We ran r2SCAN on Co1 H3 Rb1 (P6₃/mmc) and found that its N(E_F) is 0.049 per eV per atom.
We ran r²SCAN+rVV10 on Hg1 Sb2 (Cmcm) and found that its N(E_F) is 0.36 per eV per atom.
We ran r2SCAN on Ag2 Ga2 Mg5 (C2/m) and found that its N(E_F) is 0.26 per eV per atom.
When MgAu5Sb (P4/mmm) is calculated with r2SCAN, the N(E_F) is 0.38 per eV per atom.
When Ga3 La2 Si1 (P-6m2) is calculated with r2SCAN, the N(E_F) is 0.37 per eV per atom.
We ran r2SCAN on Ba1 Mg2 Sr1 (P4/mmm) and found that its N(E_F) is 0.88 per eV per atom.
We ran r2SCAN on Ga2 Sc1 Sr1 (P4/mmm) and found that its N(E_F) is 0.50 per eV per atom.
We ran r2SCAN on Ag6 In1 Zn3 (P2₁/m) and found that its N(E_F) is 0.26 per eV per atom.
When Ca1 Nb1 O6 Sr2 (P2₁/c) is calculated with r2SCAN, the N(E_F) is 0.38 per eV per atom.
We ran r2SCAN on Al3 Ba2 Si1 (Pmm2) and found that its N(E_F) is 0.52 per eV per atom.
When KNiFe2Cl8 (C2/m) is calculated with r²SCAN+U+rVV10, the N(E_F) is 0.62 per eV per atom.
When B2 Te1 Ti5 (I4/mcm) is calculated with r2SCAN, the N(E_F) is 0.93 per eV per atom.
When Ge6 Mn6 Sc1 (Immm) is calculated with r2SCAN, the N(E_F) is 0.40 per eV per atom.
When Sc4Pd2Zn (R-3m) is calculated with r2SCAN, the N(E_F) is 0.61 per eV per atom.
We ran r2SCAN on B4 Ru3 Sc1 (Cmcm) and found that its N(E_F) is 0.31 per eV per atom.
When Ag3 Au4 Ba2 In1 (P-4m2) is calculated with r2SCAN, the N(E_F) is 0.32 per eV per atom.
We ran r2SCAN on YNi2Si2 (P4/nmm) and found that its N(E_F) is 0.50 per eV per atom.
We ran r2SCAN on As4 Pd4 Ti2 Zr1 (Pm) and found that its N(E_F) is 0.16 per eV per atom.
When V2CrGe6 (C222) is calculated with r2SCAN, the N(E_F) is 0.23 per eV per atom.
When Nb2 Si1 V3 (R-3m) is calculated with r2SCAN, the N(E_F) is 0.83 per eV per atom.
When Ca2 Ge1 Rh5 Si2 (P4/mbm) is calculated with r2SCAN, the N(E_F) is 0.23 per eV per atom.
We ran r2SCAN on B2 Ba1 Rh2 (Fddd) and found that its N(E_F) is 0.23 per eV per atom.
We ran r2SCAN on Sc6HfZr3 (P21/m) and found that its N(E_F) is 1.12 per eV per atom.
We ran r²SCAN+rVV10 on Ag1 Se2 (C2/m) and found that its N(E_F) is 0.17 per eV per atom.